tetragonal Zn4Pt5Sc (space group P4/mmm) by r2SCAN -> a 2.911 Å, c lattice constant 17.37 Å, mass density 14.46 g/cc, mean nearest-neighbor separation 2.673 Å, minimum distance between any two atoms 2.642 Å